According to DFT-r2SCAN, a Zn atom (with a share of the trapped electrons; neighbours O at 2.01, 2.01 and 2.06 Å; nearest metal Ga at 2.51 Å; 1.76 Å from the defect) at an O vacancy (charge 0; the missing O was bonded to 1 In, 2 Ga and 1 Zn; nearest metals Ga at 1.7 Å, Zn at 1.8 Å, In at 2.4 Å, Ga at 2.5 Å and Ga at 3.4 Å) in low-density amorphous InGaZnO₄ (5.53 g/cm³) (remark: not checked against measurements; a learned potential made the glass; with the core hole its sign may differ) has a ΔE_B(Zn 1s, initial state) with respect to the pristine-film Zn average of 0.63 eV and an initial-state chemical shift of the Zn 1s XPS binding energy from the same atom's defect-free value of 0.41 eV.